Computed values

Calculations on a neutral zinc vacancy defect (Vac(Zn)) (site 1 of 2) in MgZn2Te3 [Cmc21, No. 36] (24-atom cell, from the pure elements) with r²SCAN yield a formation energy E_f of 2.83 eV.